Calculated properties

With r2SCAN+rVV10, we obtain for I4/m Ba2CaWO6(110) on P4mm PbTiO3(210) a d_min (film–substrate) of 1.85 Å and an interface dipole of -2.04 eV.